First-principles data

ordered Ga₀.₇₅Al₀.₂₅N (Pmn2₁, No. 31), temperature: 300 / Boltzmann equation in PET-MAD, on a structure that the potential relaxed and DFT didn't / ratio of coherences' conductivity κC to total lattice thermal conductivity at 300 K (Boltzmann equation, machine-learned force field) 0.15 % / 4ph share of the total scattering rate of heat-carrying phonons at 300 K (phonon BTE with an ML potential) 2.9 % / phonon mean free path at which the normalized cumulative κL reaches 0.5 (BTE with an MLFF, T = 300 K) 569.9 nm / lattice thermal conductivity along the a axis at 300 K from the Boltzmann transport equation with a machine learning interatomic potential 117.81 W m-1 K-1 / κ_lat along the b axis at 300 K from the phonon Boltzmann equation with a machine-learned potential 122.90 W m-1 K-1 / c-axis phonon thermal conductivity κph at T = 300 K (Boltzmann transport equation, MLFF) 126.99 W m-1 K-1
Li₂HgGeTe₄ (I-42m, No. 121), temperature: 300 / Boltzmann equation in PET-MAD, on a structure that the potential relaxed and DFT didn't / ratio of coherences' conductivity κC to total lattice thermal conductivity at 300 K (Boltzmann equation, machine-learned force field) 2.13 % / 4ph share of the total scattering rate of heat-carrying phonons at 300 K (phonon BTE with an ML potential) 17.8 % / phonon mean free path at which the normalized cumulative κL reaches 0.5 (BTE with an MLFF, T = 300 K) 79.1 nm / lattice thermal conductivity along the a axis at 300 K from the Boltzmann transport equation with a machine learning interatomic potential 2.43 W m-1 K-1 / κ_lat along the b axis at 300 K from the phonon Boltzmann equation with a machine-learned potential 2.43 W m-1 K-1 / c-axis phonon thermal conductivity κph at T = 300 K (Boltzmann transport equation, MLFF) 1.82 W m-1 K-1
LaAcAl₂O₆ (P4/mmm, No. 123), temperature: 300 / Boltzmann equation in PET-MAD, on a structure that the potential relaxed and DFT didn't / ratio of coherences' conductivity κC to total lattice thermal conductivity at 300 K (Boltzmann equation, machine-learned force field) 5.00 % / 4ph share of the total scattering rate of heat-carrying phonons at 300 K (phonon BTE with an ML potential) 5.0 % / phonon mean free path at which the normalized cumulative κL reaches 0.5 (BTE with an MLFF, T = 300 K) 7.6 nm / lattice thermal conductivity along the a axis at 300 K from the Boltzmann transport equation with a machine learning interatomic potential 11.88 W m-1 K-1 / κ_lat along the b axis at 300 K from the phonon Boltzmann equation with a machine-learned potential 11.88 W m-1 K-1 / c-axis phonon thermal conductivity κph at T = 300 K (Boltzmann transport equation, MLFF) 12.37 W m-1 K-1
SrPbAl₄O₈ (Pm, No. 6), temperature: 300 / Boltzmann equation in PET-MAD, on a structure that the potential relaxed and DFT didn't / ratio of coherences' conductivity κC to total lattice thermal conductivity at 300 K (Boltzmann equation, machine-learned force field) 31.69 % / 4ph share of the total scattering rate of heat-carrying phonons at 300 K (phonon BTE with an ML potential) 10.0 % / phonon mean free path at which the normalized cumulative κL reaches 0.5 (BTE with an MLFF, T = 300 K) 2.3 nm / lattice thermal conductivity along the a axis at 300 K from the Boltzmann transport equation with a machine learning interatomic potential 1.82 W m-1 K-1 / κ_lat along the b axis at 300 K from the phonon Boltzmann equation with a machine-learned potential 2.10 W m-1 K-1 / c-axis phonon thermal conductivity κph at T = 300 K (Boltzmann transport equation, MLFF) 1.71 W m-1 K-1
Ag2Ba6CdSi4Te16 (I-42d), temperature: 300 / Boltzmann equation in PET-MAD, on a structure that the potential relaxed and DFT didn't / ratio of coherences' conductivity κC to total lattice thermal conductivity at 300 K (Boltzmann equation, machine-learned force field) 40.05 % / 4ph share of the total scattering rate of heat-carrying phonons at 300 K (phonon BTE with an ML potential) 7.9 % / phonon mean free path at which the normalized cumulative κL reaches 0.5 (BTE with an MLFF, T = 300 K) 43.3 nm / lattice thermal conductivity along the a axis at 300 K from the Boltzmann transport equation with a machine learning interatomic potential 0.45 W m-1 K-1 / κ_lat along the b axis at 300 K from the phonon Boltzmann equation with a machine-learned potential 0.45 W m-1 K-1 / c-axis phonon thermal conductivity κph at T = 300 K (Boltzmann transport equation, MLFF) 0.49 W m-1 K-1
Al2O3 (C2/m), temperature: 300 / Boltzmann equation in PET-MAD, on a structure that the potential relaxed and DFT didn't / ratio of coherences' conductivity κC to total lattice thermal conductivity at 300 K (Boltzmann equation, machine-learned force field) 1.22 % / 4ph share of the total scattering rate of heat-carrying phonons at 300 K (phonon BTE with an ML potential) 3.4 % / phonon mean free path at which the normalized cumulative κL reaches 0.5 (BTE with an MLFF, T = 300 K) 44.2 nm / lattice thermal conductivity along the a axis at 300 K from the Boltzmann transport equation with a machine learning interatomic potential 25.71 W m-1 K-1 / κ_lat along the b axis at 300 K from the phonon Boltzmann equation with a machine-learned potential 45.49 W m-1 K-1 / c-axis phonon thermal conductivity κph at T = 300 K (Boltzmann transport equation, MLFF) 36.67 W m-1 K-1 [lab value: Al2O3 (corundum, R-3c): thermal conductivity = 0.3 W/(cm K) (in the basal plane, 298 K); Al2O3 (α (sapphire), R-3c): thermal conductivity = 35 W/(m K) (single crystal, along c)]
tungsten ditelluride (WTe₂) (P6₃/mmc, No. 194), temperature: 300, grain: 50 / Boltzmann equation in PET-OMAD, on a structure that the potential relaxed and DFT didn't / ratio of coherences' conductivity κC to total lattice thermal conductivity at 300 K (Boltzmann equation, machine-learned force field) 0.15 % / 4ph share of the total scattering rate of heat-carrying phonons at 300 K (phonon BTE with an ML potential) 4.7 % / phonon mean free path at which the normalized cumulative κL reaches 0.5 (BTE with an MLFF, T = 300 K) 106.6 nm / lattice thermal conductivity along the a axis at 300 K from the Boltzmann transport equation with a machine learning interatomic potential 30.79 W m-1 K-1 / κ_lat along the b axis at 300 K from the phonon Boltzmann equation with a machine-learned potential 30.79 W m-1 K-1 / c-axis phonon thermal conductivity κph at T = 300 K (Boltzmann transport equation, MLFF) 1.33 W m-1 K-1
Mg₂Sn₃O₈ (C2/m, No. 12), temperature: 300 / Boltzmann equation in PET-MAD, on a structure that the potential relaxed and DFT didn't / ratio of coherences' conductivity κC to total lattice thermal conductivity at 300 K (Boltzmann equation, machine-learned force field) 3.00 % / 4ph share of the total scattering rate of heat-carrying phonons at 300 K (phonon BTE with an ML potential) 3.0 % / phonon mean free path at which the normalized cumulative κL reaches 0.5 (BTE with an MLFF, T = 300 K) 75.8 nm / lattice thermal conductivity along the a axis at 300 K from the Boltzmann transport equation with a machine learning interatomic potential 7.32 W m-1 K-1 / κ_lat along the b axis at 300 K from the phonon Boltzmann equation with a machine-learned potential 14.06 W m-1 K-1 / c-axis phonon thermal conductivity κph at T = 300 K (Boltzmann transport equation, MLFF) 16.11 W m-1 K-1
Li₂CuTaSe₄ (P-42m, No. 111), temperature: 300 / Boltzmann equation in PET-MAD, on a structure that the potential relaxed and DFT didn't / ratio of coherences' conductivity κC to total lattice thermal conductivity at 300 K (Boltzmann equation, machine-learned force field) 1.50 % / 4ph share of the total scattering rate of heat-carrying phonons at 300 K (phonon BTE with an ML potential) 23.7 % / phonon mean free path at which the normalized cumulative κL reaches 0.5 (BTE with an MLFF, T = 300 K) 68.0 nm / lattice thermal conductivity along the a axis at 300 K from the Boltzmann transport equation with a machine learning interatomic potential 2.11 W m-1 K-1 / κ_lat along the b axis at 300 K from the phonon Boltzmann equation with a machine-learned potential 2.11 W m-1 K-1 / c-axis phonon thermal conductivity κph at T = 300 K (Boltzmann transport equation, MLFF) 7.27 W m-1 K-1
AgCd2GaSe4 (I-42m), temperature: 300 / Boltzmann equation in PET-MAD, on a structure that the potential relaxed and DFT didn't / ratio of coherences' conductivity κC to total lattice thermal conductivity at 300 K (Boltzmann equation, machine-learned force field) 6.56 % / 4ph share of the total scattering rate of heat-carrying phonons at 300 K (phonon BTE with an ML potential) 30.2 % / phonon mean free path at which the normalized cumulative κL reaches 0.5 (BTE with an MLFF, T = 300 K) 51.2 nm / lattice thermal conductivity along the a axis at 300 K from the Boltzmann transport equation with a machine learning interatomic potential 1.55 W m-1 K-1 / κ_lat along the b axis at 300 K from the phonon Boltzmann equation with a machine-learned potential 1.55 W m-1 K-1 / c-axis phonon thermal conductivity κph at T = 300 K (Boltzmann transport equation, MLFF) 1.66 W m-1 K-1
zinc sulfide (ZnS) (F-43m, No. 216), temperature: 300 / Boltzmann equation in PET-MAD, on a structure that the potential relaxed and DFT didn't / ratio of coherences' conductivity κC to total lattice thermal conductivity at 300 K (Boltzmann equation, machine-learned force field) 1.15 % / 4ph share of the total scattering rate of heat-carrying phonons at 300 K (phonon BTE with an ML potential) 22.9 % / phonon mean free path at which the normalized cumulative κL reaches 0.5 (BTE with an MLFF, T = 300 K) 441.6 nm / lattice thermal conductivity along the a axis at 300 K from the Boltzmann transport equation with a machine learning interatomic potential 44.97 W m-1 K-1 / κ_lat along the b axis at 300 K from the phonon Boltzmann equation with a machine-learned potential 44.97 W m-1 K-1 / c-axis phonon thermal conductivity κph at T = 300 K (Boltzmann transport equation, MLFF) 44.97 W m-1 K-1 [lab value: thermal conductivity = 0.264 W/(cm K) (zincblende, 273 K), thermal conductivity = 27 W/(m K) (cubic, single crystal, undoped)]
Cs₆BaPb₈O₁₂ (R3, No. 146), temperature: 300 / Boltzmann equation in PET-MAD, on a structure that the potential relaxed and DFT didn't / ratio of coherences' conductivity κC to total lattice thermal conductivity at 300 K (Boltzmann equation, machine-learned force field) 41.98 % / 4ph share of the total scattering rate of heat-carrying phonons at 300 K (phonon BTE with an ML potential) 17.4 % / phonon mean free path at which the normalized cumulative κL reaches 0.5 (BTE with an MLFF, T = 300 K) 14.5 nm / lattice thermal conductivity along the a axis at 300 K from the Boltzmann transport equation with a machine learning interatomic potential 0.51 W m-1 K-1 / κ_lat along the b axis at 300 K from the phonon Boltzmann equation with a machine-learned potential 0.51 W m-1 K-1 / c-axis phonon thermal conductivity κph at T = 300 K (Boltzmann transport equation, MLFF) 0.47 W m-1 K-1
FeSn₂SbO₈ (Immm, No. 71), temperature: 300 / Boltzmann equation in PET-OMat, on a structure that the potential relaxed and DFT didn't / ratio of coherences' conductivity κC to total lattice thermal conductivity at 300 K (Boltzmann equation, machine-learned force field) 1.59 % / 4ph share of the total scattering rate of heat-carrying phonons at 300 K (phonon BTE with an ML potential) 3.4 % / phonon mean free path at which the normalized cumulative κL reaches 0.5 (BTE with an MLFF, T = 300 K) 65.4 nm / lattice thermal conductivity along the a axis at 300 K from the Boltzmann transport equation with a machine learning interatomic potential 21.20 W m-1 K-1 / κ_lat along the b axis at 300 K from the phonon Boltzmann equation with a machine-learned potential 20.03 W m-1 K-1 / c-axis phonon thermal conductivity κph at T = 300 K (Boltzmann transport equation, MLFF) 28.91 W m-1 K-1
LiBS2 (I-42d), temperature: 300 / Boltzmann equation in PET-MAD, on a structure that the potential relaxed and DFT didn't / ratio of coherences' conductivity κC to total lattice thermal conductivity at 300 K (Boltzmann equation, machine-learned force field) 2.56 % / 4ph share of the total scattering rate of heat-carrying phonons at 300 K (phonon BTE with an ML potential) 7.5 % / phonon mean free path at which the normalized cumulative κL reaches 0.5 (BTE with an MLFF, T = 300 K) 58.2 nm / lattice thermal conductivity along the a axis at 300 K from the Boltzmann transport equation with a machine learning interatomic potential 13.68 W m-1 K-1 / κ_lat along the b axis at 300 K from the phonon Boltzmann equation with a machine-learned potential 13.68 W m-1 K-1 / c-axis phonon thermal conductivity κph at T = 300 K (Boltzmann transport equation, MLFF) 12.46 W m-1 K-1
Cs₂KGaS₃ (C2/m, No. 12), temperature: 300 / Boltzmann equation in PET-MAD, on a structure that the potential relaxed and DFT didn't / ratio of coherences' conductivity κC to total lattice thermal conductivity at 300 K (Boltzmann equation, machine-learned force field) 16.21 % / 4ph share of the total scattering rate of heat-carrying phonons at 300 K (phonon BTE with an ML potential) 8.9 % / phonon mean free path at which the normalized cumulative κL reaches 0.5 (BTE with an MLFF, T = 300 K) 17.7 nm / lattice thermal conductivity along the a axis at 300 K from the Boltzmann transport equation with a machine learning interatomic potential 0.81 W m-1 K-1 / κ_lat along the b axis at 300 K from the phonon Boltzmann equation with a machine-learned potential 0.60 W m-1 K-1 / c-axis phonon thermal conductivity κph at T = 300 K (Boltzmann transport equation, MLFF) 0.78 W m-1 K-1
Y2Hf3N6 (C2/m), temperature: 300 / Boltzmann equation in PET-OMAD, on a structure that the potential relaxed and DFT didn't / ratio of coherences' conductivity κC to total lattice thermal conductivity at 300 K (Boltzmann equation, machine-learned force field) 17.29 % / 4ph share of the total scattering rate of heat-carrying phonons at 300 K (phonon BTE with an ML potential) 14.0 % / phonon mean free path at which the normalized cumulative κL reaches 0.5 (BTE with an MLFF, T = 300 K) 3.4 nm / lattice thermal conductivity along the a axis at 300 K from the Boltzmann transport equation with a machine learning interatomic potential 2.25 W m-1 K-1 / κ_lat along the b axis at 300 K from the phonon Boltzmann equation with a machine-learned potential 2.37 W m-1 K-1 / c-axis phonon thermal conductivity κph at T = 300 K (Boltzmann transport equation, MLFF) 2.80 W m-1 K-1